According to r²SCAN, RbZrAsSe (R3m) has a formation energy of -1.29 eV atom⁻¹.
At the r2SCAN+rVV10 level, La4ThAu2Bi (#140) shows a formation energy of -0.69 eV atom⁻¹.
At the r2SCAN+rVV10 level, the (11-20) facet of cadmium hydroxychloride (#164) shows a semilocal IP of 6.79 eV and an electron affinity (semilocal DFT) of 4.23 eV.
According to r²SCAN, the (010) facet of La3Ta3N8 (#14) has a surface energy per unit area of 1.27 J m⁻².
According to r2SCAN+rVV10, Tl2TiO5 (Pnma) has a V/N of 13.3 Å^3/atom.
At the r2SCAN+rVV10 level, the (10-13) surface of Rb2Au (P-3m1) shows a surface energy per unit area of 0.19 J m⁻².
At the r²SCAN level, Li4Zr4O3 (#166) shows a density of 5.12 g/cm3, an energy relative to competing phases of 73 meV/atom, an E_coh of 4.98 eV atom⁻¹ and a Fermi-level density of states of 0.28 per eV per atom.
According to r²SCAN, Ta5N6 (#182) has a formation energy of -1.31 eV atom⁻¹.
According to r2SCAN+rVV10, Y8Bi7Te9 (#115) has a Young modulus of 87 GPa.
According to r2SCAN+U+rVV10, CoMn2O6 (P-31m) has a net spin moment of 0.78 μB/atom.
At the HSE06+D3 level, platinum disulfide (#164) shows a net spin moment of 0.00 μB/atom.
At the r²SCAN level, scheelite-type barium molybdate shows a formation energy of -2.76 eV atom⁻¹. Experiment gives it a formation enthalpy of -1545.6 kJ/mol (precipitated).
According to r2SCAN+rVV10, TlAsO2 (Pbcm) has a density of 6.96 g/cm3 and an E_coh of 3.88 eV atom⁻¹.
According to r2SCAN+rVV10, Rh4SnBi (Pmn21) has a density of 12.59 g/cm3, an energy relative to competing phases of 86 meV/atom, an E_coh of 5.07 eV atom⁻¹ and a Fermi-level density of states of 0.82 per eV per atom.
At the GGA-PBEsol level, the (111) facet of purple plague (AuAl2) shows a surface energy per unit area of 1.21 J m⁻².
According to RPA, on RPBE's structures, the (001) surface of YZr4N6 (Cmcm) has a RPA adsorption energy of CO of -1.43 eV.